Crystal  Symmetry  System  Functional  Remark  Result
tetragonal SrTiO3  I4/mcm  Tc on Ti's site, charge +2, spin 1/2, about C1 symmetry, nucleus: Tc with 6 O at 1.82 to 1.98 Å, part of the defect and with the most spin  hybrid DFT (HSE06)  not checked against measurements; some of the distortion may be the host's own  ⁹⁹Tc nuclear quadrupole coupling constant (NQCC), eQV_zz/h -10.4 MHz; electric field gradient asymmetry parameter 0.37
amorphous Ga-Zn oxide (Ga:Zn = 5:1)  -  O atom (bonded to 2 Ga and 1 Zn at 1.80 to 1.98 Å), defect-free, quenched sample 5  DFT (r2SCAN)  such values missed their lab check; a learned potential made the glass  nuclear quadrupole coupling constant C_Q of ¹⁷O -5.31 MHz; quadrupolar asymmetry parameter η_Q 0.81
Si0.75Ge0.25(001)/SiO2 heterostructure with the Si0.75Ge0.25 epitaxially strained to Si  -  Si atom (bonded to 3 Si at 2.32 to 2.37 Å and 1 Ge at 2.41 Å; 3.9 Å from the defect's centre; 6.3 Å into the Si0.75Ge0.25 from the interface) at a Ge vacancy (charge -2; 6.3 Å into the Si0.75Ge0.25 from the interface) in a stack  r²SCAN ΔSCF on HSE06 geometries  atoms' shifts narrowly missed their lab check; one small model of the interface; the alloy is an ordered stand-in; the frozen core made Si's shifts 12% too large in test molecules  Si 2p core-level shift relative to the mean binding energy inside defect-free Si0.75Ge0.25 -0.83 eV
diffusion of Sn along the (10-12)[1-210] symmetric tilt GB in hcp Ru  -  -  RPBE  the same calculation in r2SCAN missed its lab check  ΔE for moving the solute from its most stable bulk Ru site to the segregation site (negative = downhill) -0.50 eV
alpha-quartz SiO2  P3221  Zr on Si's site next to a vacancy of O, net spin 1 μB at charge +1 and 0 μB at charge 0  HSE06 + one-dimensional multiphonon theory  one charge is never the lowest (negative U); such values missed their lab check badly, and real capture can be far faster  σ_p(T = 300 K) for direct multiphonon capture of a hole at a defect of charge 0 7.8e-19 cm²; σ_p(T = 150 K) for direct multiphonon capture of a hole at a defect of charge 0 5.9e-19 cm²; σ_p(T = 450 K) for direct multiphonon capture of a hole at a defect of charge 0 1.4e-18 cm²; C_p (300 K, direct multiphonon capture, defect charge q = 0 before capture) 4.5e-12 cm³/s; E_a(σ_p) near 300 K, q = 0 before capture 0.03 eV
exchange reaction BBr3(g) + SiCl4(g) → BBr2Cl(g) + SiBrCl3(g)  -  -  transition-state theory with Eckart tunneling on CCSD(T)//ωB97X-D3(BJ)  not checked against measurements; its basis overbinds saddles with such heavy atoms, so the barrier is probably too low  log10 k at 100 °C (high-pressure limit, k in cm³ molecule⁻¹ s⁻¹) -34.6; log10 k at 200 °C (high-pressure limit, k in cm³ molecule⁻¹ s⁻¹) -30.4; log10 k at 300 °C (high-pressure limit, k in cm³ molecule⁻¹ s⁻¹) -27.7; log10 k at 400 °C (high-pressure limit, k in cm³ molecule⁻¹ s⁻¹) -25.7
α-aluminum(III) oxide  -  Re_Al, charge +1, spin 3/2, about C3 symmetry, nucleus: O with 3 Al at 1.88 to 2.07 Å and 1 Re at 2.02 Å, 2.02 Å from the atom with the most spin, mean of 3 alike  r²SCAN on HSE06 geometries  in a test radical the isotropic part was over 25% off the all-electron value  isotropic ¹⁷O HFCC -4.60 MHz; axial component of the ¹⁷O hyperfine tensor, (A∥ − A_iso)/2 2.00 MHz
gallium(III) antimonide (GaSb)  -  nearest-neighbor H_i–Be_Ga pair, charge 0, C3v symmetry, atom: the defect's Be, with 1 H and 3 Sb as neighbours  DFT (r2SCAN)  -  largest principal self-force constant with all other atoms frozen 7.34 eV/Å²; middle eigenvalue of the on-site force-constant matrix with all other atoms held fixed 7.34 eV/Å²; self-force constant along the softest principal axis with the rest of the lattice frozen 4.53 eV/Å²
hexagonal lanthanum sesquioxide  -  Mn_La, charge 0, spin 2, about C1 symmetry, nucleus: O with 3 La at 2.28 to 2.34 Å, 3.15 Å from the atom with the most spin  hybrid DFT (HSE06)  -  p-projected spin magnetization within the atom's PAW sphere 0.010 electrons
a single Rh adatom at a close-packed step of Au(100)  -  -  r²SCAN+rVV10  this method missed its lab check on barriers; the adatom is metastable, as it's lower once it enters or rearranges the surface; functionals disagree on its spin  upper-terrace diffusion barrier (hopping) 1.073 eV; activation energy for adatom hopping along the foot of the step 0.579 eV; descent saddle-point energy for the hop mechanism, relative to the upper-edge adsorption site 1.300 eV; Schwoebel barrier for hopping over the step edge (descent saddle less terrace saddle) 0.177 eV; exchange barrier for interlayer transport down the step, measured from the upper-edge site 0.417 eV; ΔE_ES for the exchange mechanism, E_TS(descent) − E_TS(terrace) -0.706 eV
In2O3 in the amorphous phase  -  In atom (bonded to 5 O; 3.16 Å from the defect) at interstitial H (charge +1; as a hydroxyl; nearest metals In at 2.6 Å, In at 2.7 Å, In at 2.7 Å, In at 2.9 Å and In at 2.9 Å)  HSE06 on r²SCAN geometries  such values missed their lab check, which had only other elements; a learned potential made the glass  nuclear quadrupole interaction constant C_Q(¹¹⁵In) 287 MHz
N adatom defect in free-standing monolayer WSi2N4  -  -  hybrid DFT (HSE06)  such sites, shapes and spins missed their lab check  total spin magnetization for charge state +1 2 Bohr magnetons; total spin magnetization for charge state 0 1 Bohr magnetons; total spin magnetization for charge state -1 2 Bohr magnetons; total spin magnetization for charge state -2 1 Bohr magnetons